compound; symmetry; system; method; remark; surface energy [J/m²]
Dy1 S2 (10-1); P2_1/c; -; r2SCAN+rVV10; -; 1.00
As1 F1 La1 (111); Cmce; -; r²SCAN; -; 0.52
Cs2 Si2 Te5 (100); P2_13; -; r2SCAN+rVV10; -; 0.20
C2 Si2 Zn1 (0001); R-3m; -; r²SCAN; -; 1.23
fluorite-type CoSi2; Fm-3m; (111) surface, no spin; r²SCAN; -; 1.67
Ni8 Pt1 (100); I4/mmm; -; r²SCAN; -; 2.36
Ge1 Si5 Ta1 W2 (001); I4mm; -; r²SCAN; -; 1.78
Ge1 Sn3 (101); P-4m2; -; r²SCAN; -; 0.71
Ca1 O8 Pt6 (211); Pm-3; -; r²SCAN; -; 1.71
Ag2 Ge1 Te3 (20-1); Cc; -; r2SCAN+rVV10; may be polar; 0.44
Sr2ScSbO6; P21/c; (110) surface; r²SCAN; -; 1.33
Ag2 Ga2 S3 Te1 (11-1); C2; -; r²SCAN; -; 0.38
CuAl2-type Ta2Ni (310); -; treated as non-magnetic; r²SCAN; -; 3.02
Co3 Fe10 Si11 (11-20); P3; -; r²SCAN; -; 2.18
I6 Te7 Tl2 W3 (21-30); P31m; -; r2SCAN+rVV10; perhaps lowered by a distortion; 0.17
B1 Ru6 Zr2 (311); Fm-3m; -; GGA-PBEsol; -; 2.87